Computed values

| Crystal | Symmetry | Functional | Result |
|---|---|---|---|
| PuPoO4 | I41/amd | r2SCAN+U | electrons per atom (filled shells, Pu 6d) 1.3; band centre from the valence band top (filled shells, Pu 6d) -3.88 eV; electrons per atom (filled shells, Pu 5f) 4.7; band centre from the valence band top (filled shells, Pu 5f) -1.66 eV; electrons per atom (filled shells, Po 6p) 1.6; band centre from the valence band top (filled shells, Po 6p) -5.20 eV |
| potassium beryllium scandium fluoride KBeScF6 | P21/m | r2SCAN | electrons per atom (filled shells, K 3p) 6.0; band centre from the valence band top (filled shells, K 3p) -9.01 eV; electrons per atom (filled shells, Sc 3d) 1.0; band centre from the valence band top (filled shells, Sc 3d) -2.37 eV; electrons per atom (filled shells, F 2p) 5.6; band centre from the valence band top (filled shells, F 2p) -1.52 eV |
| lanthanum iridium platinum telluride La8Ir3PtTe4 | R-3m | r2SCAN+rVV10 | electrons per atom (filled shells, Pt 5d) 9.0; band centre from the Fermi level (filled shells, Pt 5d) -3.63 eV; electrons per atom (filled shells, Te 5s) 1.6; band centre from the Fermi level (filled shells, Te 5s) -11.35 eV; electrons per atom (filled shells, Te 5p) 4.4; band centre from the Fermi level (filled shells, Te 5p) -3.00 eV |
| erbium nickel arsenide Er2Ni12As7 | P-6 | r2SCAN | electrons per atom (filled shells, Er 5d) 2.4; electrons per atom (filled shells, Ni 3d) 8.9; band centre from the Fermi level (filled shells, Ni 3d) -2.15 eV; electrons per atom (filled shells, As 4s) 1.6; band centre from the Fermi level (filled shells, As 4s) -12.68 eV; electrons per atom (filled shells, As 4p) 3.8 |
| Mg-Au compound Mg3Au13 | P4mm | r2SCAN | electrons per atom (filled shells, Au 5d) 9.8; band centre from the Fermi level (filled shells, Au 5d) -4.62 eV |
| sodium palladium platinum oxide Na2PdPtO4 | P2/m | r2SCAN | electrons per atom (filled shells, Pd 4d) 8.6; band centre from the valence band top (filled shells, Pd 4d) -2.20 eV; electrons per atom (filled shells, Pt 5d) 7.7; band centre from the valence band top (filled shells, Pt 5d) -3.88 eV; electrons per atom (filled shells, O 2p) 5.0; band centre from the valence band top (filled shells, O 2p) -3.86 eV |
| GaSb2O6 | P42/mnm | r2SCAN | electrons per atom (filled shells, Ga 4s) 0.6; band centre from the Fermi level (filled shells, Ga 4s) -9.31 eV; electrons per atom (filled shells, Ga 4p) 0.7; band centre from the Fermi level (filled shells, Ga 4p) -7.26 eV; electrons per atom (filled shells, Sb 5s) 1.0; band centre from the Fermi level (filled shells, Sb 5s) -10.24 eV |
| silver tin telluride AgSn3Te4 | P2/c | r2SCAN+rVV10 | electrons per atom (filled shells, Ag 4d) 9.9; band centre from the Fermi level (filled shells, Ag 4d) -4.21 eV; electrons per atom (filled shells, Sn 5s) 1.8; band centre from the Fermi level (filled shells, Sn 5s) -6.40 eV; electrons per atom (filled shells, Sn 5p) 2.0; electrons per atom (filled shells, Te 5s) 1.8 |
| calcium erbium ruthenium oxide Ca2ErRuO6 | P21/c | r2SCAN | electrons per atom (filled shells, Er 5d) 1.3; band centre from the valence band top (filled shells, Er 5d) -3.16 eV; electrons per atom (filled shells, Ru 4d) 5.5; band centre from the valence band top (filled shells, Ru 4d) -4.17 eV; electrons per atom (filled shells, O 2p) 5.0; band centre from the valence band top (filled shells, O 2p) -2.56 eV |
| silver thorium fluoride Ag2ThF6 | Immm | r2SCAN | electrons per atom (filled shells, Ag 4d) 10; band centre from the valence band top (filled shells, Ag 4d) -0.58 eV; electrons per atom (filled shells, Th 6d) 1.1; band centre from the valence band top (filled shells, Th 6d) -5.02 eV; electrons per atom (filled shells, Th 5f) 0.6; band centre from the valence band top (filled shells, Th 5f) -3.99 eV |
| Y2Al3Ge2 | C2/m | r2SCAN | electrons per atom (filled shells, Y 4d) 2.3; band centre from the Fermi level (filled shells, Y 4d) -2.40 eV; electrons per atom (filled shells, Al 3p) 2.0; band centre from the Fermi level (filled shells, Al 3p) -3.65 eV; electrons per atom (filled shells, Ge 4s) 1.3; band centre from the Fermi level (filled shells, Ge 4s) -9.07 eV |
| C22H26O6S | Amm2 | r2SCAN+rVV10 | electrons per atom (filled shells, C 2p) 2.8; band centre from the valence band top (filled shells, C 2p) -4.34 eV; electrons per atom (filled shells, H 1s) 0.6; band centre from the valence band top (filled shells, H 1s) -5.19 eV; electrons per atom (filled shells, O 2p) 4.8; band centre from the valence band top (filled shells, O 2p) -3.70 eV |